Compound, Space group, Case, Theory, Remark, Result, measured
SrCaZn2Cl8, I-4, -, SOGGA, -, average volume per atom 23 Å^3/atom, -
BaFCl, P4/nmm, -, PET-OMat-S (machine-learned potential), without LO-TO splitting, highest-frequency Γ mode without LO–TO splitting 270 cm⁻¹, -
hcp Au, -, -1% uniaxial strain along [11-20], OFR2, "doubtful: the k-mesh, or the interpolation on it, may be too coarse", total energy per atom referenced to zero strain 0.856 meV atom⁻¹; applied uniaxial stress (σ > 0 for tension) -1.630 GPa, -
LaSbO₄, I4₁/a, -, DFT (r2SCAN), without LO-TO splitting, highest-frequency Γ mode without LO–TO splitting 738 cm⁻¹, -
Al₂Ga₃InN₆, P4̄m2, -, HLE16, -, average ε∞ 4.961; long-wavelength refractive index n∞ averaged over polarisation directions 2.227, -
Hf₂Se₃Te, Cm, -, r²SCAN+D3(BJ), -, minimum first-shell distance around Se 2.654 angstrom; distance from Se to its farthest first-shell neighbor 2.683 angstrom, -
PdCsBr₃, C2/m, -, DFT (PBEsol), without LO-TO splitting, highest-frequency Γ mode without LO–TO splitting 267 cm⁻¹, -
Au₂SrO₂, I4₁/amd, -, BEEF-vdW, -, average volume per atom 19 Å^3/atom, -
ZnV₂N, P6₃/mmc, -, HSE12s, -, theoretical bandgap 0.0 eV, -
Sn₂SrBaS₆, Amm2, -, DFT (PBEsol), doubtful: the gap is so narrow that the bands may be crossed or inverted, theoretical minimum direct band gap 0.048 eV, -
CaBiAsO6, P312, +1% biaxial strain in the (11-20) plane, DFT (r2SCAN), -, lattice parameter c 5.077 angstrom; density 5.841 g cm⁻³; average nearest-neighbour interatomic distance 1.941 angstrom; minimum first-shell distance around Ca 2.409 angstrom; distance from Ca to its farthest first-shell neighbor 2.429 angstrom; strain component in the direction normal to (112̄0) -0.724 %, -
In₂Sc₂S, R3̄m, -0.5% uniaxial strain along [11-20], DFT (PBEsol), -, electronic DOS in a window of about ±0.2 eV centered on the Fermi energy 0.641 states/eV per atom; total energy per atom referenced to zero strain 0.151 meV atom⁻¹; applied uniaxial stress (σ > 0 for tension) -0.390 GPa, -
Na2PbS2, P-3m1, -, PET-MAD-S 1.6 (machine-learned potential), -, formation enthalpy -1.1 eV per atom, -
Hg3ZnS4, I-42m, -, Stillinger-Weber (force field), -, average volume per atom 24 Å^3/atom, -
MgGa2Te4, P-42m, -, rMGGAC, -, theoretical bandgap 1.9 eV, -
Sr2RuAlO6, Fm-3m, "+1.5% biaxial strain in the (001) plane, other dimensions held", hybrid DFT (HSE06), not the ground state, "highest spin moment of any atom 1.794 μ_B; total energy per atom referenced to zero strain 6.595 meV atom⁻¹; average in-plane normal stress (+ tensile, − compressive) 5.964 GPa", -
Nb8Ir, I4/mmm, -, DFT (r2SCAN), without LO-TO splitting, highest-frequency Γ mode without LO–TO splitting 233 cm⁻¹, -
ZrAgAl, P-6m2, -, SOGGA, -, formation enthalpy -0.3 eV per atom, -
YCd2SbO6, R3, -, AM05, doubtful: it includes the strain energy of another functional's geometry, formation enthalpy -1.8 eV per atom, -
NiTaGe, P6̄m2, -, DFT (PBEsol), -, formation enthalpy -0.4 eV per atom, -
Ru₂Mo₃Cr, R3̄m, -, DFT (r2SCAN), -, formation enthalpy 0.3 eV per atom, -
Ga2InAsSb2, Imm2, +4.5% uniaxial strain along [001], N12, -, lowest optical phonon frequency at Γ (imaginary shown as negative) 49.48 cm⁻¹, -
rock-salt ScSe, Fm-3m, "+1.5% biaxial strain in the (110) plane, other dimensions held", hybrid DFT (HSE06), -, theoretical bandgap 0.0 eV, -
ZnV₂Zr₃, P4/mmm, on the lattice of Zr3Ti2Zn, DFT (r2SCAN), -, lowest optical phonon frequency at Γ (imaginary shown as negative) 44.22 cm⁻¹, -
Sc₂CS, R3m, -1% biaxial strain in the (0001) plane, vdW-DF, -, average volume per atom 16 Å^3/atom, -
NbTlOBr₄, C2, at 1 GPa, r²SCAN+rVV10, -, lowest optical phonon frequency at Γ (imaginary shown as negative) 32.49 cm⁻¹, -
Ca₂LiPSe, P4/mmm, -4.5% biaxial strain in the (001) plane, DFT (r2SCAN), -, average volume per atom 24 Å^3/atom, -
AlGa₄InNAs₅, Cm, -, DFT (LDA), -, average volume per atom 21 Å^3/atom, -
GaSb₃As₄, P3̄m1, on the lattice of GaAl3As4, HSE12s, -, electronic DOS in a window of about ±0.2 eV centered on the Fermi energy 0.320 states/eV per atom, -
HfCa₂S₄, I4/mmm, -, DFT (PBEsol), without LO-TO splitting, highest-frequency Γ mode without LO–TO splitting 414 cm⁻¹, -
MnFe2Si, Fm-3m, -, MVS, -, net spin moment 1.7 μB per atom, saturation moment per atom = 0.44 μB (L2_1)
PbCa₃S₄, P4/mmm, at 2 GPa, DFT (r2SCAN), without LO-TO splitting, highest-frequency Γ mode without LO–TO splitting 290 cm⁻¹, -